Calculated properties

crystal & symmetry & system & method & result \\
\hline
zirconium aluminum carbide ZrAl5C6 & C2/m & +1.5% shear strain between [010] and [001] & r2SCAN & average nearest-neighbor distance 2.122 Å; d_min(C–first shell) 2.085 Å; maximum distance from C to its first-shell neighbors 2.247 Å \\
cadmium manganese tin oxide CdMn2SnO6 & R3 & on the lattice of CoMn2SnO6 & AM05 & magnetic moment per atom 0.80 μ_B/atom \\
Ru5Cu2Al7 intermetallic & P4/mmm & - & PET-OMat-S (machine-learned potential) & enthalpy of formation -0.57 eV/atom \\
W6Cr7 & R-3m & - & PBEsol & computed E_gap 0.00 eV \\